Simulation summary

[r²SCAN on r²SCAN+rVV10 geometries] clean (111) surface of rhodium, surface Rh atom (bonded to 9 Rh, and to Si of the adsorbate; 0.1 Å above the adsorbate-free surface's top heavy atom) beside reacted SiMeCl3 (split into CH3Cl2Si (on Rh) and Cl (on Rh)), 1.01 nm⁻² coverage (remark: other products may be lower): Bader effective charge of rhodium in the ground state = -0.57 e, Bader charge on core-ionised Rh, counting the hole's positive charge = -0.60 e